HSE06-D3(BJ)//r2SCAN+rVV10 gives the etch step (*O)SiF3 + HF(g) → *OH + SiF4(g) (HF breaking the last Si-O back bond; once the site has reacted with 2 HF) on a-SiO2 with 4.1 OH/nm² (initial bond lengths at one Si site: Si–F 1.57, 1.57, 1.57 Å, Si–O 1.59 Å, cell area 1.45 nm²) (remark: not checked against measurements; a better way to the gas may need less; one patch of a glass that a learned potential made; one site of one small amorphous model; the surface is metastable, as it has a lower form) a desorption energy of the gaseous product of 0.33 eV.